DFT results

| Formula | Symmetry | System | Theory | Maximum dynamically screened moment of a d shell in the paramagnetic state [μB] | Largest equal-time local magnetic moment of any d shell [μB] |
|---|---|---|---|---|---|
| MoMn2Ga | Fm-3m | (110) surface, 4.1 Å film | PBEsol+DMFT | 3.335 | 3.542 |